Formula & Case & Method & Remark & Result \\
\hline
reaction of the OH⁻ ion with GeH2(SiH3)-H (a cluster model of SiGe) in water that breaks the Ge-H bond & 3 further explicit waters, etchant at 1 mol/L, direct path with no adduct & r²SCAN-D4/SMD//B3LYP-D4 & this method missed its lab check; the change with temperature is unreliable; ωB97M-V's barriers for Ge and SiGe are far above those from measured etch rates & log₁₀(k_TST/s⁻¹) per bond (80 °C, [etchant] = 1 M) -6.1 \\
one Mn atom on a free-standing trigonal-prismatic (1H) WS2 monolayer with two adjacent S top-bottom pairs missing & - & RPBE on r²SCAN+rVV10 geometries & not checked against measurements; assumes that the spin changes freely & through-sheet diffusion barrier from where the atom lands 2.57 eV \\